Calculated properties

- monoclinic hafnium oxide (space group P2$_1$/c), $\mathrm{Ti_{Hf}}$, lowest-energy structure taken separately for each charge: DFT-HSE06 (remark: not checked against measurements) transition level above valence band (0/-1) 3.72 eV, pressure coefficient of the transition level's height above the valence band (0/-1) 23 meV/GPa, pressure coefficient of the transition level's depth below the conduction band (0/-1) -22 meV/GPa